First-principles data

optPBE-vdW run on TiNiLa2O6(010) surface (P21/c, #14), 5.5 Å thick layer (remark: doubtful: it includes the strain energy of another functional's geometry) finished: E_surf = 1.21 J m⁻²
r2SCAN+D3(BJ)+SOC run on Mg6Ga5Al (Immm), (001) surface, 19.2 Å film (remark: doubtful: it includes the strain energy of another functional's geometry) finished: E_surf = 0.93 J m⁻²
r2SCAN run on orthorhombic silver indium diselenide(010) surface, 8.5 Å thick layer finished: E_surf = 0.32 J m⁻²
PBEsol run on In2Ti2N(10-11) surface (R-3m, #166), 5.4 Å thick layer finished: E_surf = 1.74 J m⁻²
r2SCAN+SOC run on CaF2-type platinum dialuminide(311) surface, 7.1 Å thick layer (remark: doubtful: it includes the strain energy of another functional's geometry) finished: E_surf = 1.89 J m⁻²
rev-vdW-DF2 run on PdNb2Si2(101) surface (P4/mbm, #127), 12.7 Å thick layer (remark: doubtful: it includes the strain energy of another functional's geometry) finished: E_surf = 2.49 J m⁻²
r2SCAN run on Pb5Sn2S7 (P-1), (010) surface, 13.0 Å film (remark: doubtful: it includes the strain energy of another functional's geometry) finished: E_surf = 0.19 J m⁻²
r2SCAN run on RbAuCdS2 (Pcca), (001) surface, 3.5 Å film finished: E_surf = 0.31 J m⁻²
WC run on Cs2TeI4(101) surface (I4/mmm, #139), 6.4 Å thick layer (remark: doubtful: it includes the strain energy of another functional's geometry) finished: E_surf = 0.07 J m⁻²
PBEsol run on Mo3WNb(110) surface (I4mm, #107), 4.5 Å thick layer finished: E_surf = 3.04 J m⁻²
r2SCAN run on ordered Mg0.5Hg0.5Se(010) surface (Cm, #8), 4.3 Å thick layer finished: E_surf = 0.30 J m⁻²
r2SCAN+SOC run on Pb3Yb(111) surface (Pm-3m, #221), 11.1 Å thick layer (remark: doubtful: it includes the strain energy of another functional's geometry) finished: E_surf = 0.45 J m⁻²
r2SCAN run on HgZn4Te5 (Imm2), (100) surface, 8.7 Å film finished: E_surf = 0.27 J m⁻²
HSE06 run on FePd5 (Cmmm), (010) surface, 11.4 Å film (remark: doubtful: it includes the strain energy of another functional's geometry) finished: E_surf = 1.42 J m⁻²
HSE06 run on NiRuTi2Ge2(110) surface (Pmn21, #31), 9.7 Å thick layer (remark: doubtful: it includes the strain energy of another functional's geometry) finished: E_surf = 1.99 J m⁻²
r2SCAN+SOC run on Pd3PtP(100) surface (C2/m, #12), 10.9 Å thick layer (remark: doubtful: it includes the strain energy of another functional's geometry) finished: E_surf = 1.49 J m⁻²